hexagonal La2O3, Al atom occupying a La lattice site | HSE06 | minimum Al–O interatomic distance in charge state -1 1.79 Å | Al displacement from the ideal lattice site, charge state -1 0.85 Å
α-MoO3 (Pnma), interstitial Al | DD-RSH-CAM (remark: this charge state isn't settled) | minimum Al–O interatomic distance in charge state +3 1.75 Å | minimum Al–O interatomic distance in charge state +2 1.75 Å | minimum Al–O interatomic distance in charge state 0 1.75 Å